Computed values

- bond-breaking step CH<sub>3</sub>OH* → CH<sub>2</sub>OH* + hydrogen adatom on molybdenum (110) with a preadsorbed (CH<sub>3</sub>)<sub>3</sub>CN density of 2.9 nm⁻², 1.75 nm² surface supercell: rev-vdW-DF2 d(C–H) at the transition state for the bond being cleaved 1.48 Å, magnitude of the imaginary frequency at the transition state in the rigid-slab approximation 1093 cm⁻¹, q<sub>Bader</sub>(ads) at the TS -0.41 e, zero-point energy correction to the forward activation energy -0.15 eV
- reaction Ru(cymene)(chd)* → Ru(cyclo[C(CH(CH2)(CH3))CHCHC(CH3)CHCH])(chd)* + H* on Ru(10-15) precovered with 0.6 cymene per nm², 1.69 nm² cell, chd: 1,3-cyclohexadiene, cymene: p-cymene: rev-vdW-DF2 (remark: the search may have missed a lower arrangement of the layer) d(C–H) at the transition state for the bond being cleaved 1.55 Å, magnitude of the imaginary frequency at the transition state in the rigid-slab approximation 915 cm⁻¹, q<sub>Bader</sub>(ads) at the TS -1.03 e, zero-point energy correction to the forward activation energy -0.12 eV
- elementary step *CHCHCHC → *CCHCHC + *H on tetragonal-phase MoSi<sub>2</sub>(110) with mixed Mo/Si termination: rev-vdW-DF2 d(C–H) at the transition state for the bond being cleaved 1.48 Å, magnitude of the imaginary frequency at the transition state in the rigid-slab approximation 867 cm⁻¹, q<sub>Bader</sub>(ads) at the TS -3.24 e, zero-point energy correction to the forward activation energy -0.16 eV
- the reaction Ir(C2H4)2(acac)* + O* → Ir(CH3C(O)CC(CH3)O)(C2H4)2* + OH* on Ir(211) precovered with 7.7 O per nm², 1.82 nm² cell, acac: acetylacetonate: rev-vdW-DF2 (remark: the barrier may be too high, as the path starts above the reactants' lowest state) d(C–H) at the transition state for the bond being cleaved 1.52 Å, forming H-O bond distance at the TS 1.15 Å, magnitude of the imaginary frequency at the transition state in the rigid-slab approximation 1092 cm⁻¹, q<sub>Bader</sub>(ads) at the TS -0.36 e, zero-point energy correction to the forward activation energy -0.21 eV
- the reaction Rh(chd)* → Rh(cyclo[CH2CHCHCHCHCH])* + H* on Rh(100), chd: 1,3-cyclohexadiene: rev-vdW-DF2 d(C–H) at the transition state for the bond being cleaved 1.45 Å, magnitude of the imaginary frequency at the transition state in the rigid-slab approximation 493 cm⁻¹, q<sub>Bader</sub>(ads) at the TS 0.12 e, zero-point energy correction to the forward activation energy -0.11 eV
- the reaction CCHCH2CHC* → CCHCHCHC* + H* on Pt(111): rev-vdW-DF2 d(C–H) at the transition state for the bond being cleaved 1.51 Å, magnitude of the imaginary frequency at the transition state in the rigid-slab approximation 1305 cm⁻¹, q<sub>Bader</sub>(ads) at the TS -0.26 e, zero-point energy correction to the forward activation energy -0.19 eV